Simulation summary

With DFT-PBEsol, we obtain for tetragonal Ni2AgSi (P4/mmm) a Debye temperature ΘD from the average sound velocity of 399.7 K.